Computed values

With PBE+rVV10L, we obtain for 4H-SiC (P63mc) (+1.6% biaxial strain in the (11-20) plane, other dimensions held) an electron band mass of 0.35 mₑ. When unstrained SiC (4H, P63mc) is measured, the electron mass is 0.36 m_e (conductivity).
Calculations on VPt₃Se₈ (P3̄m1) (+1% [11̄00] uniaxial strain) with PBE+D3(BJ) yield a unit-cell parameter a of 7.468 Å, a cell length c of 5.008 Å, a D_calc of 8.763 g/cm3, a nearest-neighbor distance averaged over all atoms of 2.519 Å, a smallest first-neighbour distance of platinum of 2.506 Å and a longest center-to-vertex distance in the Pt coordination polyhedron of 2.538 Å.